Computed values

| formula | space group | case | method | ionisation energy [eV] | experimental value |
|---|---|---|---|---|---|
| MgO(001) surface | - | slab thickness = 12.6 Å | SCAN | 5.5 | MgO (Fm-3m): ionisation energy = 9.1 eV (UPS) |
| KBiS2 | R-3m | (11-20) surface, 8.2 Å film | DFT-PBEsol | 4.5 | - |
| Na2BiSbO4 | C2 | (100) surface, 5.9 Å film | PBE+D3 | 5.3 | - |
| InGaTe2(11-20) surface | R-3m, rhombohedral | slab thickness = 4.2 Å | MS2 | 5.2 | - |